First-principles data

Within PBEsol, Hf3Sr2S8 (C2/m) (remark: doubtful) is found to have a hole eff. mass (directional harmonic avg.) of 0.807 mₑ. Within PBEsol, HgIn2Se2Te2 (C2) is found to have an elastic Debye temperature θD of 157.8 K. half-Heusler ZnLiAs (-2% [110] uniaxial strain) was studied in M11, where its calculated lowest direct bandgap equals 5.832 eV. When unstrained ZnLiAs (F-43m) is measured, the band gap is 1.5 eV (direct). CaTl2GeS4 (I-42m) was studied in r2SCAN, where its softest optical mode frequency at q = 0 (negative if unstable) equals 23.79 cm-1, its orientationally averaged electronic relative permittivity εr,∞ equals 6.444 and its n∞ (orientational average) equals 2.538. Hg3Cd3Se2Te4 (Cm) (+2.4% [010] uniaxial strain, lateral dimensions fixed) was studied in mBEEF (remark: doubtful: the gap is so narrow that the bands may be crossed or inverted), where its calculated lowest direct bandgap equals 0.111 eV. Au3Zn2Al (Cmmm) (at 10 GPa) was studied in r2SCAN, where its longest Au–neighbour distance in the first coordination sphere equals 3.170 Å and its volume change equals -6.049 %. Within r²SCAN+SOC, Sr8CoIrAu2 (I4/mmm) is found to have a density of electronic states g(E) within roughly 0.4 eV on either side of the Fermi level of 0.632 states/eV per atom and a highest atom-resolved orbital moment mL in absolute value of 0.064 μB. Sn2CdPbSe4 (P2/m) (+1.5% [100] uniaxial strain) was studied in HISS, where its strain energy per atom equals 1.072 meV per atom and its uniaxial stress (+ tensile, − compressive) equals 0.845 GPa. GeS2 (I-42d) (biaxially strained by +3% in the (001) plane, cell otherwise fixed) was studied in LDA (remark: doubtful: it relaxed to a cell whose proportions differ from the given one's by over 8%), where its strain energy per atom equals 5.853 meV per atom and its mean biaxial stress (tension positive) equals 1.336 GPa. Within revTPSS, MgGeN2 (R-3m) is found to have an atomic volume of 13.7 Å^3/atom. ZnHg2Mg2S5 (R3m) (biaxially strained by -2.25% in the (11-20) plane, cell otherwise fixed) was studied in PBEsol, where its strain energy per atom equals 10.52 meV per atom and its mean biaxial stress (tension positive) equals -3.398 GPa. B4PAsSb2 (Pmm2) was studied in r2SCAN, where its calculated lowest direct bandgap equals 0.399 eV. gamma′-Co3Ta ((001)-plane biaxial strain: -0.75%) was studied in EAM (force field), where its softest optical mode frequency at q = 0 (negative if unstable) equals 155.9 cm-1. In2AlMgSr2 (Cm) (+0.75% [010] uniaxial strain) was studied in PBEsol, where its softest optical mode frequency at q = 0 (negative if unstable) equals 65.47 cm-1. Within HSE06, BaAlZn2Ga2 (P-3m1) (remark: doubtful) is found to have a density of electronic states g(E) within roughly 0.2 eV on either side of the Fermi level of 0.417 states/eV per atom. GaNiMo (I4mm) was studied in PBEsol, where its density of electronic states g(E) within roughly 0.2 eV on either side of the Fermi level equals 0.671 states/eV per atom, its average Fermi velocity equals 3.684 10⁵ m/s, its Hill shear modulus equals 76.21 GPa, its VRH-averaged elastic modulus E equals 203.9 GPa, its second-order elastic constant C11 equals 301.6 GPa and its second-order elastic constant C12 equals 153.2 GPa.